r2SCAN+rVV10 predicts that ZrCl4 adsorbed on a full inhibitor layer of (dimethylamino)trimethylsilane (bound by SiMe3(NMe2) → SiC5H14N* + ½ H2; 2.0 per nm²) on bare (110) face of tungsten (1.48 nm² surface unit cell) (remark: the inhibitors move aside, over an unknown barrier) has a shortest Cl–W distance between the molecule and the surface (Cl in the molecule, W in the surface) of 2.54 angstrom, a shortest Zr–W distance between the molecule and the surface (Zr in the molecule, W in the surface) of 2.64 angstrom, a precursor Zr height above the top non-hydrogen atom of the undisturbed layer of -2.5 angstrom and a Q_Bader(adsorbate) of -1.06 e.